DFT results

## (10-10) UCs2I6 surface (space group P-3m1), 7.1 Å thick layer
r²SCAN results
CBM depth below vacuum: 4.10 eV

## (100) Rh8Nb surface (space group I4/mmm), 8.1 Å thick layer
SevenNet-l3i5 (machine-learned potential) results
surface energy: 1.99 J/m^2